Computed values

When CdHfN₂ [R3̄m] is calculated with PET-OMat-S (machine-learned potential), the average volume per atom is 12.9 Å3/atom.